Computed values

[PBEsol on r2SCAN geometries] metal-insulator-metal structure with Pt(111) electrodes and an amorphous HfO2 dielectric, model's only Hf atom bonded to five O in the amorphous HfO2 in a stack (remark: atoms' shifts narrowly missed their lab check; one small model of the interface; the stack has a lower, rebuilt form; the shift's zero is unsure by a few tenths of an eV; the frozen core made Hf's shifts 21% too large in test molecules): initial-state Hf 4f binding-energy shift (relative to the mean line 3 to 5.5 Å from the metal in the amorphous HfO2) = -0.10 eV